Simulation summary

a free-standing (111) film of 5 cation layers cut from cubic (Fm-3m) HfO2, with 4 H2O taken up on each face per 44 Å² cell by PBEsol on r2SCAN+rVV10 geometries (remark: not checked against measurements; the film left that phase as it relaxed, and what it became depends on the search; some molecules are loosely bound and turn easily; sensitive to the arrangement of H) => absolute electrostatic potential energy difference between the vacuum regions on either side of the slab 0.06 eV
substrate-free (-201) film of beta-Ga2O3 (C2/m) made up of 6 cationic layers, 2×1 slab supercell, top and bottom each binding 1 NH3 per 45 Å² cell, (hkl) in the 12.2 × 3.0 × 5.8 Å setting by r2SCAN+rVV10 (remark: not checked against measurements; sensitive to the arrangement of H) => absolute electrostatic potential energy difference between the vacuum regions on either side of the slab 0.04 eV, ionisation potential shift relative to the clean slab (measured from the bulk valence band maximum, averaged over the two faces) -2.93 eV
a free-standing (110) film of 8 cation layers cut from tetragonal (P42/nmc) Hf0.5Zr0.5O2, indexed on a 3.6 × 3.6 × 5.2 Å cell, Hf and Zr in alternate planes, with 2 H2O taken up on each face per 26 Å² cell by r2SCAN on r2SCAN+rVV10 geometries (remark: not checked against measurements; it may have no barrier to the lower form; sensitive to the arrangement of H; only metastable) => absolute electrostatic potential energy difference between the vacuum regions on either side of the slab 0.00 eV
free-standing wurtzite (P6_3mc) AlN(10-10) slab with 6 cation layers, 2×1 surface unit cell, area 31 Å², H2O adsorbed on both sides, 3 on each by PBEsol on r2SCAN+rVV10 geometries (remark: not checked against measurements; some molecules are loosely bound and turn easily; sensitive to the arrangement of H) => absolute electrostatic potential energy difference between the vacuum regions on either side of the slab 0.00 eV
isolated slab with 5 metal-atom layers built from bulk P21/c ZrO2 in the (111) orientation, 1 H2O adsorbed on each surface per 49 Å² cell by LDA on r2SCAN+rVV10 geometries (remark: not checked against measurements; sensitive to the arrangement of H) => absolute electrostatic potential energy difference between the vacuum regions on either side of the slab 0.00 eV
free-standing (110)-cut membrane of rutile-structured GeO2 (P42/mnm) comprising 4 cationic layers, 2×1 surface unit cell, area 36 Å², H2O adsorbed on both sides, 5 on each by r2SCAN+rVV10 (remark: not checked against measurements; some molecules are loosely bound and turn easily; sensitive to the arrangement of H) => absolute electrostatic potential energy difference between the vacuum regions on either side of the slab 0.00 eV, ionisation potential shift relative to the clean slab (measured from the bulk valence band maximum, averaged over the two faces) -3.00 eV
freestanding anatase (I41/amd) TiO2 (112) slab with 6 cation layers, 3 H2O adsorbed on each surface per 29 Å² cell by r2SCAN+rVV10 (remark: not checked against measurements; some molecules are loosely bound and turn easily; sensitive to the arrangement of H) => absolute electrostatic potential energy difference between the vacuum regions on either side of the slab 0.01 eV, ionisation potential shift relative to the clean slab (measured from the bulk valence band maximum, averaged over the two faces) -1.10 eV
free-standing wurtzite (P6_3mc) GaN(10-10) slab with 6 cation layers, 2×1 surface unit cell, area 33 Å², H2O adsorbed on both sides, 5 on each by PBEsol on r2SCAN+rVV10 geometries (remark: not checked against measurements; some molecules are loosely bound and turn easily; sensitive to the arrangement of H) => absolute electrostatic potential energy difference between the vacuum regions on either side of the slab 0.02 eV
free-standing fluorite (Fm-3m) CeO2(111) slab with 5 cation layers, 5 H2O adsorbed on each surface per 51 Å² cell by r2SCAN+rVV10 (remark: not checked against measurements; some molecules are loosely bound and turn easily; sensitive to the arrangement of H) => absolute electrostatic potential energy difference between the vacuum regions on either side of the slab 0.00 eV, ionisation potential shift relative to the clean slab (measured from the bulk valence band maximum, averaged over the two faces) -0.39 eV
free-standing (01-11) film of 6 cation layers cut from hexagonal (P-3m1) La2O3, 2×1 slab supercell, top and bottom each binding 5 H2O per 55 Å² cell, (hkl) in the 3.9 × 3.9 × 6.1 Å setting by PBEsol on r2SCAN+rVV10 geometries (remark: not checked against measurements; sensitive to the arrangement of H) => absolute electrostatic potential energy difference between the vacuum regions on either side of the slab 0.00 eV
a free-standing (100) film of 6 cation layers cut from θ (C2/m) Al2O3, indexed on a 11.8 × 2.9 × 5.6 Å cell, 2×1 cell, with 2 HF taken up on each face per 33 Å² cell by r2SCAN+rVV10 (remark: not checked against measurements; sensitive to the arrangement of H) => absolute electrostatic potential energy difference between the vacuum regions on either side of the slab 0.00 eV, ionisation potential shift relative to the clean slab (measured from the bulk valence band maximum, averaged over the two faces) 0.07 eV
free-standing wurtzite (P6_3mc) ZnO(10-10) slab with 6 cation layers, 2×1 surface unit cell, area 34 Å², HCl adsorbed on both sides, 2 on each by r2SCAN+rVV10 (remark: not checked against measurements; sensitive to the arrangement of H) => absolute electrostatic potential energy difference between the vacuum regions on either side of the slab 0.00 eV, ionisation potential shift relative to the clean slab (measured from the bulk valence band maximum, averaged over the two faces) 1.36 eV